Q: What does BLYP+D3 give for Bi2SrO4 [C2/m, no. 12] ((100) plane strained biaxially by -3%, remaining dimensions unchanged)?
A: The hole effective mass (harmonic mean over directions) is 1.657 m0.

Task: estimate the GGA-PBEsol result for HZO (HfZrO4) [Pm, no. 6] (remark: doubtful).
Answer: hole effective mass (harmonic mean over directions) 3.077 m0

Task: estimate the rVV10 result for C9H6FNO3Se [P-1, no. 2] (keeping the C9H6FNO3S lattice) (remark: doubtful: two programs disagree under rVV10).
Answer: hole effective mass (harmonic mean over directions) 3.131 m0

Task: estimate the vdW-DF-cx result for ramsdellite titanium dioxide [Pnma, no. 62] (+3% axial strain in the [010] direction).
Answer: hole effective mass (harmonic mean over directions) 1.536 m0
As measured, unstrained TiO2 (anatase, I41/amd) has a hole mass of 0.8 m_e.